Simulation summary

| Formula | Space group | Functional | Result |
|---|---|---|---|
| BiCu2O6P | Pnma | r2SCAN+U | volumetric mass density 6.44 g/cm³; energy above the lowest-energy combination of other phases 12 meV atom⁻¹ |
| Nb3ScC3 | Pm-3m | r²SCAN | volumetric mass density 6.65 g/cm³; cohesive energy E_c 7.09 eV atom⁻¹; Fermi-level density of states 0.931 per eV per atom |
| Mg3SbP | P4/nmm | r2SCAN+rVV10 | volumetric mass density 3.21 g/cm³; energy above the lowest-energy combination of other phases 133 meV atom⁻¹; cohesive energy E_c 2.88 eV atom⁻¹ |
| Re3Se4F | P-1 | r2SCAN+rVV10 | volumetric mass density 9.20 g/cm³; energy above the lowest-energy combination of other phases -76 meV atom⁻¹; cohesive energy E_c 5.24 eV atom⁻¹ |
| Al2Mn2C3 | R-3m | PBEsol | volumetric mass density 4.55 g/cm³; energy above the lowest-energy combination of other phases 287 meV atom⁻¹; Fermi-level density of states 0.48 per eV per atom |
| VAl2O4 | Pma2 | r2SCAN+U | volumetric mass density 4.18 g/cm³ |
| ScAgS2 | P3m1 | r²SCAN | volumetric mass density 4.31 g/cm³; energy above the lowest-energy combination of other phases -4 meV atom⁻¹; cohesive energy E_c 4.63 eV atom⁻¹ |
| CrSi4O11 | Pmc21 | r2SCAN+U+rVV10 | volumetric mass density 2.25 g/cm³; energy above the lowest-energy combination of other phases 79 meV atom⁻¹ |
| W2Te3 | C2/m | r2SCAN+rVV10 | volumetric mass density 9.58 g/cm³; energy above the lowest-energy combination of other phases 149 meV atom⁻¹; cohesive energy E_c 4.82 eV atom⁻¹; Fermi-level density of states 0.21 per eV per atom |
| Y2CaBa2C3 | P63/mmc | r²SCAN | volumetric mass density 4.00 g/cm³; energy above the lowest-energy combination of other phases 244 meV atom⁻¹; cohesive energy E_c 4.71 eV atom⁻¹; Fermi-level density of states 0.33 per eV per atom |
| Ag2Pd5Si3 | Pm | r²SCAN | volumetric mass density 9.30 g/cm³; energy above the lowest-energy combination of other phases 50 meV atom⁻¹; cohesive energy E_c 4.49 eV atom⁻¹; Fermi-level density of states 0.17 per eV per atom |
| TaMnTe2 | P3m1 | r2SCAN+rVV10 | volumetric mass density 7.92 g/cm³; energy above the lowest-energy combination of other phases 223 meV atom⁻¹; cohesive energy E_c 4.45 eV atom⁻¹; Fermi-level density of states 0.08 per eV per atom |
| Fe3Li5O8 | C222 | r2SCAN+U | volumetric mass density 4.00 g/cm³; energy above the lowest-energy combination of other phases -1 meV atom⁻¹ |
| Cr2Si | P31m | r²SCAN | volumetric mass density 5.53 g/cm³; energy above the lowest-energy combination of other phases 83 meV atom⁻¹; cohesive energy E_c 3.99 eV atom⁻¹; Fermi-level density of states 0.48 per eV per atom |
| RuScN | P42/mmc | r²SCAN | volumetric mass density 6.45 g/cm³; energy above the lowest-energy combination of other phases 639 meV atom⁻¹; cohesive energy E_c 5.85 eV atom⁻¹; Fermi-level density of states 0.34 per eV per atom |
| Mo5P3 | P63/mcm | r2SCAN+rVV10 | volumetric mass density 8.62 g/cm³; energy above the lowest-energy combination of other phases 184 meV atom⁻¹; cohesive energy E_c 5.45 eV atom⁻¹; Fermi-level density of states 0.58 per eV per atom |